- HfZr3 (P6/mmm, no. 191): r²SCAN net moment 0.0 μB/atom
- (0001)-oriented Rh3Cu2Sb surface (P-3m1, no. 164): r²SCAN+rVV10 surface energy 2.1 J/m2
- Ba2HfS4 (I4/mmm, no. 139), gap: G0W0, wavelength: 589, thickness: 500: G0W0@r²SCAN computed band gap by G0W0 to which the spectrum is moved 2.07 eV
- (10-14)-oriented dolomite-type CaSn(BO3)2 surface: r²SCAN surface energy 0.9 J/m2
- Zr2Ni3 (Fdd2, no. 43): r²SCAN energy of formation -0.4 eV/atom
- MgAl2SiN4 (Pc): HSE06 computed band gap 5.5 eV
- Ho6HfTa5N12 (P-62m), neutral N vacancy: r²SCAN (remark: 4f moments left out) change of the net moment by a vacancy 0.00 μB
- Ca3Hg (Pnma): r²SCAN+rVV10 computed band gap 0.0 eV
- WC-type HfS: r²SCAN mean linear thermal expansion at 300 K in the full quasi-harmonic approximation by r2SCAN 7.2 10⁻⁶/K, share of the positive part of the expansion at 300 K that modes with a negative Grüneisen parameter cancel, by r2SCAN 0.00 %
- (210)-oriented AlSb surface: r²SCAN surface energy 0.9 J/m2
- AgHg7Cd24Se32 (P-43m, no. 215): r²SCAN+rVV10 volume 28 Å³/atom
- Eu2Te5 (Cmcm, no. 63): r²SCAN+rVV10 (remark: the magnetic order is undecided) net moment 0.9 μB/atom